{"formula": "ZrSi2 (zirconium disilicide)", "sg": "Cmcm, orthorhombic", "case": "In on the Zr site (In(Zr))", "xc": "r²SCAN", "remark": "not checked against measurements", "solution energy (against bulk In and bulk Zr) [eV]": 5.20}
{"formula": "GaSb (gallium antimonide)", "sg": "F-43m, cubic", "case": "shear plane (111), shear direction [11-2], isotropic tension held at 2 GPa, remaining stresses relaxed, with the hydrostatically expanded crystal as the stress and strain reference", "xc": "r²SCAN", "true shear stress (at 21% shear strain) [GPa]": 3.87, "true shear stress (at 24.5% shear strain) [GPa]": 4.09, "true shear stress (at 28% shear strain) [GPa]": 4.21, "true shear stress (at 31.5% shear strain) [GPa]": 4.25, "true shear stress (at 35% shear strain) [GPa]": 4.26, "true shear stress (at 38.5% shear strain) [GPa]": 4.25}
{"formula": "amorphous InGaO_x (In/Ga = 2/1)", "case": "O atom (bonded to 1 In and 2 Ga; 3.68 Å from the defect) at interstitial H (charge -1; as a hydroxyl; nearest metals In at 2.8 Å, In at 2.8 Å, In at 3.0 Å, In at 3.0 Å and In at 3.2 Å)", "xc": "HSE06 on r²SCAN geometries", "remark": "such values missed their lab check; a learned potential made the glass; metals trap two of the electrons, and in HSE06 such forms are almost never as stable as charge +1; includes a lasting rearrangement of the glass", "quadrupole coupling C_Q of ¹⁷O [MHz]": 6.08}
{"formula": "adsorbed H2O on Ru(0001) bearing 1.3 preadsorbed 2,4-dimethylpentadienyl (dmpd) groups per nm²", "case": "1.59 nm² cell, dmpd: 2,4-dimethylpentadienyl", "xc": "rev-vdW-DF2", "net Bader charge on the adsorbate [e]": -0.01, "work function change on adsorption [eV]": -0.12, "highest harmonic wavenumber of the adsorbate [cm-1]": 3541}
{"formula": "amorphous GaZnO_x (Ga/Zn = 1/1)", "case": "Ga atom (bonded to 4 O; 3.14 Å from the defect) at interstitial H (charge -1; as H on metal; nearest metals Ga at 1.5 Å, Zn at 2.1 Å, Ga at 2.7 Å, Zn at 2.9 Å and Ga at 3.1 Å)", "xc": "r²SCAN", "remark": "not checked against measurements; a learned potential made the glass; usually not the lowest form at this charge; includes a lasting rearrangement of the glass; without the cell's charged background, about 0.2 eV higher per unit of positive charge; with the core hole its sign may differ", "initial-state Ga 1s binding-energy shift (relative to its element's mean in the defect-free film) [eV]": -0.17, "initial-state Ga 1s binding-energy shift (relative to the same atom without the defect) [eV]": -0.20}
{"formula": "α-Al2O3", "sg": "R-3c", "case": "Hf on Al's site next to a vacancy of Al, charge +2, spin 2, about C1 symmetry, nucleus: O with 3 Al at 1.84 to 2.01 Å, 3.07 Å from the atom with the most spin", "xc": "HSE", "remark": "the ground state is unsure", "net p spin on the atom (in its PAW sphere) [electrons]": 0.592}
{"formula": "antipolar orthorhombic (Pbca) ZrO2 with Ba on 3.12% of the cation sites and W on 3.12% of the cation sites", "case": "stress-free, one quasi-random Zr30BaWO64 cell", "xc": "GGA-PBEsol", "remark": "not checked against measurements", "shortest edge of the pseudocubic cell [Å]": 5.042, "middle edge of the pseudocubic cell [Å]": 5.092, "longest edge of the pseudocubic cell [Å]": 5.261}
{"formula": "aqueous [Cu(C5H10NO2S)(H2O)2]", "case": "distorted tetrahedral, singlet, ligand bound by 1 amine N and 1 thioether S; ligand, in any protonation state: L-methioninate", "xc": "B3LYP-D4/C-PCM with no outer waters", "bond length from Cu to the ligand's amine N [Å]": 2.086, "bond length from Cu to the ligand's thioether S [Å]": 2.266, "shortest bond length from Cu to water [Å]": 2.143, "longest bond length from Cu to water [Å]": 2.266}
{"formula": "the product complex of the gas-phase protolysis Ti(CH3CH(CH3)O)4 + HI → Ti(CH3CH(CH3)O)3I + CH3CH(CH3)OH", "case": "singlet", "xc": "PW6B95-D3(BJ)//ωB97X-D3(BJ)", "remark": "not checked against measurements", "enthalpy at 298 K relative to the separated reactants [kJ/mol]": -72.5}
{"formula": "clean c-TaN(100) with a distorted structure", "case": "N atom (bonded to 3 H, and to Ta of the surface) of intact adsorbed NH3, adsorption density 0.65 nm⁻²", "xc": "RPBE ΔSCF on r²SCAN+rVV10 geometries", "remark": "its lab check passed, but had no case like this; the thin slab distorts; the surface is metastable, as it has a lower form; the slab is probably too thin, so it may be 0.4 eV off", "core-level N 1s binding energy (from the Fermi level, calibrated to one measured line) [eV]": 400.99, "core-level N 1s binding-energy shift (relative to the substrate's own line) [eV]": 2.54}
{"formula": "Si32C16O48H32 model of organosilicate glass (SiCOH) in which one bridge in four is CH2", "case": "reaction Si-O + H2S → Si-SH + H-O of one molecule with one Si-O bond, initial adsorbate-free structure, one representative bond, r = 1.62 Å, attacked atom Si (neighbors O ×4), leaving atom O (neighbors Si ×2, bond angle 136°)", "xc": "r²SCAN+rVV10", "remark": "the glass is a bond-switching model", "Bader charge of the attacked Si [e]": 3.26, "Bader charge of the leaving O [e]": -1.64}
{"formula": "a 4-atom Zn cluster on Mo(110)", "case": "unreacted with the surface", "xc": "RPBE", "remark": "the same calculation in r2SCAN+rVV10 missed its lab check", "energy of the heaped or upright form less the flat-lying form [eV]": 0.83}
{"formula": "the aqueous cleavage of the Si-O bond of Si(OH)3-OSi(NH2)3 (a cluster model of silicon oxynitride) by acid hydrolysis with H3O⁺", "case": "3 further explicit waters, etchant at 1 mol/L, associative path", "xc": "LC-ωPBE-D3(BJ)/SMD//B3LYP-D4", "remark": "this method missed its lab check", "Gibbs energy barrier at 25 °C (largest rise from the reactants or any minimum reached first) [kJ/mol]": 98.3, "log10 of the Eyring rate per bond in s⁻¹ (25 °C, 1 mol/L of etchant)": -4.4}
{"formula": "shorted metal-ferroelectric-metal structure of Pca2_1 ZrO2(001) with W(110) as top and bottom electrodes", "case": "8 cation planes thick, bcc W strained to fit the film, abrupt single-domain model, polarization counted from cubic fluorite, with 1/2 O removed and 1/2 F added for each outermost cation at its top interface, polarized away from the top interface", "xc": "LDA on r²SCAN+rVV10 geometries", "remark": "not checked against measurements", "shift of the top interface's electron barrier from the stoichiometric interface's [eV]": -0.18}
{"formula": "amorphous InGaO_x (In/Ga = 3/1)", "case": "Ga atom (bonded to 4 O; 2.56 Å from the defect) at an O vacancy (charge +2; the missing O was bonded to 2 In and 1 Ga; nearest metals Ga at 2.3 Å, In at 2.5 Å, In at 2.5 Å, Ga at 2.6 Å and In at 2.9 Å)", "xc": "r²SCAN", "remark": "not checked against measurements; a learned potential made the glass; without the cell's charged background, about 0.2 eV higher per unit of positive charge; with the core hole its sign may differ", "initial-state Ga 1s binding-energy shift (relative to its element's mean in the defect-free film) [eV]": 0.54, "initial-state Ga 1s binding-energy shift (relative to the same atom without the defect) [eV]": 0.53}
{"formula": "W substituting for Al at the coincidence interface of Al3Sc(111) with Ta-terminated WC-type TaN(0001)", "case": "one solute atom per 0.87 nm², matched at 1:4 surface cells, rotated by 0°, TaN strained by -1.6% and -1.6%", "xc": "r²SCAN", "remark": "this method missed its lab check; an idealized interface, with no sites tried inside the TaN; the host has moments that may be an artifact; the conductor would break within itself first", "Rice-Wang change in the work of separation per solute atom (negative if embrittling) (solute on the Al3Sc fracture surface) [eV]": 0.04, "change in the work of separation per area (solute on the Al3Sc fracture surface) [J/m²]": 0.01}